DFT (PBEsol) run on AlGa4NAs4 [I-4m2] finished: average volume per atom = 20.0 Å³/atom